Calculated properties

zirconium(III) nitride (#225), added Ir atom, on a N site, having kicked out the N atom by r²SCAN -> Bader charge of Ir -1.52 e, magnetic moment of Ir 0 μB, relaxation volume 27.3 Å³, shortest Ir-N distance 1.98 Å, shortest Ir-Zr distance 2.42 Å
clean Ir(111), surface Ir atom (bonded to H and 9 Ir; 0.1 Å above the adsorbate-free surface's top heavy atom) beside intact adsorbed AlHMe2, 0.98 nm⁻² coverage by r2SCAN on r2SCAN+rVV10 geometries (remark: at best metastable, as a reacted form is lower) -> Bader charge of Ir (ground state) 0.00 e, Bader charge of Ir (with the core hole, counting its charge) -0.15 e